Formula, Space group, System, Method, Remark, Result, experiment
ScZr₃Sn₂, P4̄m2, -, MACE-MPA-0 (machine-learned potential), -, bulk modulus B 84 GPa, -
ScInN₂, P4̄m2, +0.75% [001] uniaxial strain, TASK, -, calculated lowest direct band-gap energy E_dir 2.812 eV, -
inverse perovskite Sc₃AlC, -, -, rev-vdW-DF2, -, calculated VBM–CBM gap 0.00 eV, -
4H-SiC, P63mc, "+1% biaxial strain in the (10-10) plane, other dimensions held", HSE03, -, calculated VBM–CBM gap 2.82 eV, "unstrained SiC (4H, P63mc): band gap 3.26 eV (indirect)"
HfZrO4, P21/m, -, GGA-PBEsol, -, bulk modulus B 171 GPa, -
AgCd₂AlTe₄, I4̄2m, pressure: 1.5 GPa, HSE, -, calculated lowest direct band-gap energy E_dir 1.882 eV, -
YLuH4, P4/mmm, 1 + 1 superlattice, optB88-vdW, -, mean density of states in a window of roughly ±0.4 eV centred on EF 0.215 states/eV per atom, -
HgGa₄As₄S, R3m, -, GGA-PBEsol, -, lowest optical phonon frequency at Γ (imaginary shown as negative) 27.05 cm⁻¹, -
B20 NiSi, P213, +2.4% uniaxial strain along [001], r²SCAN, -, density ρ 6.458 g/cm³; mean nearest-neighbour distance 2.340 angstrom; shortest bond length from Ni to its first coordination sphere 2.340 angstrom; maximum first-shell bond length around nickel 2.438 angstrom; mean ε_trans -1.043 %, unstrained NiSi (Pnma): density 5.927 g/cm³ (X-ray)
HfCr₂SiC₄, P3m1, -, GGA-PBEsol, without LO-TO splitting, highest optical phonon frequency at Γ 710 cm⁻¹, -
Pb₄CdSTe₄, R3̄m, "(0001)-plane biaxial strain: +1.6%, cell clamped out of plane", r²SCAN, -, calculated lowest direct band-gap energy E_dir 0.994 eV, -
Pb₂Cd₂SSe₃, Pm, -, PET-MAD-S 1.6 (machine-learned potential), -, heat of formation -0.68 eV/atom, -
KVBr6, C2/m, -, PET-OMat-S (machine-learned potential), -, heat of formation -1.05 eV/atom, -
BaCaNi₂Si₂, P4mm, -, HISS+SOC, -, cell volume per atom 23.4 Å^3/atom, -
Y4HfZrZn6, C2/m, -, DFT-LDA, doubtful: it includes the strain energy of another functional's geometry, mixing enthalpy with respect to P3̄m1 Y₂ZrZn₃ and P3̄m1 Y₂HfZn₃ -0.426 meV/atom, -
GdGa₃O₆, R3, -2.4% [0001] uniaxial strain, GGA-PBEsol, -, net magnetization 0.70 μB/atom, -
W₆PtAl, Pm3̄, -, GGA-PBEsol, without LO-TO splitting, highest optical phonon frequency at Γ 335 cm⁻¹, -
InGaAl₂P₄, Amm2, "biaxial ε∥ = +1%, (001) plane", GFN1-xTB (tight binding), -, E(ε) − E(0) 1.344 meV/atom; half-trace of the in-plane stress tensor (compression negative) 0.934 GPa, -
TaNiCo4, F-43m, -, GGA-PBEsol, -, bulk modulus B 242 GPa, -
SrBaSSe, R3m, -, HSE, -, calculated VBM–CBM gap 3.03 eV, -
InAlSe₂, Cc, -, mBEEF, -, cell volume per atom 28.2 Å^3/atom, -
FeAsTe, P21/c, -, HSE, without LO-TO splitting, highest optical phonon frequency at Γ 348 cm⁻¹, -
Sn2S, P63/mmc, -, PET-OMAD-S (machine-learned potential), -, lowest optical phonon frequency at Γ (imaginary shown as negative) -79.81 cm⁻¹, -
BaNiSn₂, R3̄m, using the BaPdSn₂ cell parameters, r²SCAN, -, (ρλ)_ab 19.70 10⁻¹⁶ Ω m²; (ρλ)_c 43.47 10⁻¹⁶ Ω m², -
Li4ZnCuAl2, Cmmm, -, DFT-LDA, doubtful: it includes the strain energy of another functional's geometry, heat of formation -0.13 eV/atom, -
Sc₂AlN₃, I4/mmm, +0.75% [001] uniaxial strain, GGA-PBEsol, -, cell volume per atom 10.4 Å^3/atom, -
AgHgPTe₄, Pc, -, r²SCAN, without LO-TO splitting, highest optical phonon frequency at Γ 336 cm⁻¹, -
Ni₂RhAl, P4/mmm, -, r2SCAN+rVV10, -, net magnetization 0.29 μB/atom, -
δ′-Ti₂N, -, "biaxial ε∥ = -3%, (100) plane", GGA-PBEsol, -, mean density of states in a window of roughly ±0.2 eV centred on EF 0.453 states/eV per atom; E(ε) − E(0) 29.06 meV/atom; half-trace of the in-plane stress tensor (compression negative) -12.93 GPa, -
CdTe₅, P2/m, -, MS1, -, cell volume per atom 30.9 Å^3/atom, -
PoSe₂, C2/m, -, r2SCAN+D3(BJ), -, calculated VBM–CBM gap 0.74 eV, -
LuScAs₂O₈, I4̄m2, sheared by +1.5% between the [001] and [100] axes, HSE06+BSE, doubtful, exciton binding energy (lowest direct state) 0.666 eV; n_BSE(589 nm) 1.974, -